Calculated properties

monoclinic HfO2 (space group P21/c), tungsten-vacancy pair (W_Hf–V_Hf), net spin 0 μB at charge -2 and 1 μB at charge -3 by DFT (r2SCAN) (remark: this method missed its lab check) → (3-/2-) level relative to the valence band maximum 3.31 eV, (3-/2-) level's depth below the conduction band minimum 1.28 eV
monoclinic ZrO2 (space group P21/c), Sn on Zr's site, net spin 1 μB at charge +1 and 0 μB at charge 0 by hybrid DFT (HSE06) (remark: the host itself traps this carrier about as well) → (0/+) level relative to the valence band maximum 0.28 eV, (0/+) level's depth below the conduction band minimum 5.01 eV